DFT results

Calculations on HfV4S8 in P63/mmc with r²SCAN yield a bulk over shear modulus of 1.21, a longitudinal sound speed of 5.57 km/s, a transverse sound speed of 3.49 km/s, a mean sound speed of 3.85 km/s, a Debye temperature of 440 K and a minimum lattice thermal conductivity of 1.0 W/(m K).